First-principles data

Compound & Space group & System & Functional & Remark & top zone-centre optical mode [cm⁻¹] \\
\hline
BaAgBi & P6$_3$/mmc & at 1.5 GPa & PBEsol & without LO-TO splitting & 137 \\
Li$_3$AgO$_3$ & P4$_2$/mnm & - & PBE & without LO-TO splitting & 586 \\
BaSr$_2$Ti$_3$O$_9$ & P-3m1 & - & SevenNet-0 (machine-learned potential) & without LO-TO splitting & 756 \\
WMoS4 & P-6m2 & - & PBE+D3(BJ) & without LO-TO splitting & 467 \\